| formula | symmetry | system | functional | remark | result |
|---|---|---|---|---|---|
| LiBC (lithium borocarbide) | P63/mmc | (11-20) facet, film thickness 4.1 Å | revTPSS | - | conduction band minimum below the vacuum level 3.49 eV |
| Mo4InGeC2 | P-6m2 | - | DFT-HSE06 | - | calculated band gap 0.00 eV |
| Co1 F6 Li2 Mg1 | R3 | - | CAM-B3LYP | - | V/N 10.1 Å3/atom |
| Al1 Ga3 N1 P3 | Pmm2 | indium atom occupying a gallium lattice site (In_Ga) (site 3 of 3), substitution level 1/12 | MACE-MPA-0 (machine-learned potential) | - | energy of substitution 0.83 eV |
| CsNaZnS2 | C2/c | (001) surface, 8.2 Å film | mTASK | - | E_vac − E_VBM 4.23 eV |
| Ti3MoSi4 | Pmmm | - | DFT-PBEsol | - | calculated band gap 0.00 eV |
| Cu2 Ge1 Mn1 Te4 | Fmm2 | - | DFT-PBEsol | - | magnetization M 0.55 μ_B/atom |
| Hg3 S2 Se1 | Cm | - | DFT-r2SCAN | - | calculated energy of the lowest unoccupied state relative to the highest occupied state 0.000 eV |
| Ce1 Co1 Si2 | Cmcm | germanium atom occupying a silicon lattice site (Ge_Si) (3-fold site), substitution level 1/16 | DFT-r2SCAN | doubtful: two programs disagree under PBEsol | DOS near EF (about ±0.4 eV) 1.188 states/eV per atom |
| GaAlNP | P3m1 | (11-20) surface, 7.0 Å film | PBEsol+D3(BJ) | doubtful: it includes the strain energy of another functional's geometry | γ_surf 0.87 J/m^2 |
| Cu1 Hf1 Ti1 | P4/nmm | (100) facet, film thickness 7.6 Å | r²SCAN+D3(BJ)-ATM | - | WF 3.48 eV |
| Ni4 Rh5 | I4/mmm | (001) facet, film thickness 3.6 Å | PBEsol+DMFT | - | largest long-lived d-shell local moment in the paramagnetic state 0.461 Bohr magnetons; largest instantaneous d-shell magnetic moment 1.293 Bohr magnetons; mass enhancement m*/m 1.869 |
| Cd2 Hg2 Mg1 Se5 | I-4m2 | (100) facet, film thickness 6.5 Å | DFT-HSE06 | - | conduction band minimum below the vacuum level 4.07 eV |
| LaNiRuGe2 | I-4m2 | (100) surface, 12.2 Å film | DFT-HSE06 | doubtful: it includes the strain energy of another functional's geometry | γ_surf 1.51 J/m^2 |
| CuIrS2 | C2/m | (100) surface, 5.8 Å film | DFT-HSE06 | doubtful: the cells may differ in a second way, such as a distortion that only some of them made, so their differences needn't come from the stated change | γ_surf 0.76 J/m^2 |
| Mo2GaC MAX phase | - | manganese atom occupying a molybdenum lattice site (Mn_Mo), substitution level 1/16 | DFT-r2SCAN | - | DOS near EF (about ±0.4 eV) 0.531 states/eV per atom; spin polarization near the Fermi level -3.65 %; total magnetic moment per cell 3.174 Bohr magnetons; maximum atom-resolved spin moment 3.141 Bohr magnetons |
| ThCr2Si2-type TbFe2Ge2 | I4/mmm | - | r²SCAN+SOC | - | DOS near EF (about ±0.2 eV) 0.729 states/eV per atom; maximum atom-resolved spin moment 5.864 Bohr magnetons; maximum absolute local orbital moment 0.414 Bohr magnetons |
| Ag1 O8 Pd6 Y1 | Pm-3 | fluorine atom occupying an oxygen lattice site (F_O), substitution level 1/16 | DFT-HSE06 | - | calculated maximum gap around the Fermi energy 0.340 eV; calculated energy of the lowest unoccupied state relative to the highest occupied state 0.000 eV |
| BaSe3 (barium triselenide) | Cmcm | (001) facet, film thickness 11.7 Å | DFT-r2SCAN | - | conduction band minimum below the vacuum level 3.83 eV |
| AgCu2O4 | C2/c | Zn substituting for Cu, 1 in 8 | PET-OMAD-S (machine-learned potential) | - | energy of substitution -0.67 eV |
| Ge1 Ni2 Y1 | P63/mmc | - | DFT-r2SCAN | - | lattice parameter a 4.052 Å; length of lattice vector c 9.130 Å; density 7.137 g/cm3; mean NN distance 2.503 Å; minimum interatomic distance 2.399 Å |
| Fr3CuAg2Sb2 | C2/m | - | AM05 | doubtful: it includes the strain energy of another functional's geometry | enthalpy of mixing ΔH_mix from the R-3m end members Fr3Ag3Sb2 and Fr3Cu3Sb2 -0.144 meV per atom |
| F6 Sc1 V1 | Fm-3m | neutral scandium vacancy defect (Va_Sc), pure-element reservoirs, 32-atom supercell | r²SCAN+rVV10 | doubtful: the run may have ended in a false, metastable or unconverged electronic or spin state | ΔEf 9.06 eV |
| hexagonal zinc telluride | P63mc | silver atom occupying a zinc lattice site (Ag_Zn), substitution level 1/18 | r²SCAN+rVV10 | - | energy of substitution 1.46 eV |